{"formula": "TmCuS2", "sg": "Pnma", "xc": "r²SCAN", "G-modulus [GPa]": 36.3, "Young's modulus [GPa]": 94.9, "transverse contraction ratio": 0.31, "mass per unit volume [g/cc]": 6.17, "bulk modulus [GPa]": 81.1, "universal anisotropy index A^U": 0.25}
{"formula": "Tb2Tl", "sg": "Pmmn", "xc": "r²SCAN", "G-modulus [GPa]": 27.2, "Young's modulus [GPa]": 70.6, "transverse contraction ratio": 0.30, "mass per unit volume [g/cc]": 10.2, "bulk modulus [GPa]": 57.8, "universal anisotropy index A^U": 0.75}
{"formula": "ordered Hf0.5Zr0.5NiCuIn", "sg": "P-4m2", "xc": "r²SCAN", "G-modulus [GPa]": 59.1, "Young's modulus [GPa]": 156, "transverse contraction ratio": 0.32, "mass per unit volume [g/cc]": 9.86, "bulk modulus [GPa]": 145, "universal anisotropy index A^U": 0.91}
{"formula": "CoFe(PO4)2", "sg": "P1", "xc": "r2SCAN+U", "G-modulus [GPa]": 38.2, "Young's modulus [GPa]": 105, "transverse contraction ratio": 0.37, "mass per unit volume [g/cc]": 3.59, "bulk modulus [GPa]": 132, "universal anisotropy index A^U": 1.5}
{"formula": "beta1-potassium hexafluorouranate(IV)", "xc": "r2SCAN+U", "G-modulus [GPa]": 23.7, "Young's modulus [GPa]": 61.7, "transverse contraction ratio": 0.30, "mass per unit volume [g/cc]": 5.18, "bulk modulus [GPa]": 51.6, "universal anisotropy index A^U": 0.76, "experiment": "density 5.123 g/cm³ (β1, single crystal, calculated from X-ray cell, X-ray diffraction)"}
{"formula": "Y6IrI10", "sg": "P-1", "xc": "r2SCAN+rVV10", "G-modulus [GPa]": 14.3, "Young's modulus [GPa]": 35.1, "transverse contraction ratio": 0.23, "mass per unit volume [g/cc]": 5.29, "bulk modulus [GPa]": 21.1, "universal anisotropy index A^U": 0.40}
{"formula": "Sr3Mn2MoO9", "sg": "P-3m1", "xc": "r2SCAN+U", "G-modulus [GPa]": 85.7, "Young's modulus [GPa]": 218, "transverse contraction ratio": 0.27, "mass per unit volume [g/cc]": 5.56, "bulk modulus [GPa]": 157, "universal anisotropy index A^U": 0.05}
{"formula": "Ag3OF", "sg": "C2/m", "xc": "r²SCAN", "G-modulus [GPa]": 10.7, "Young's modulus [GPa]": 30.8, "transverse contraction ratio": 0.43, "mass per unit volume [g/cc]": 8.00, "bulk modulus [GPa]": 76.9, "universal anisotropy index A^U": 1.2}